First-principles data

r2SCAN+rVV10 gives lanthanum dysprosium oxide in Pnma an εs of 41.0. r2SCAN+rVV10, with HSE06's ε∞ gives BaFeF₄ in Cmc2₁ an εs of 9.9. HSE06 predicts that MgZn4Se5 in P3m1 has an εs of 8.6. r2SCAN0 gives Cs3AlO3 in P21/c an εs of 10.6.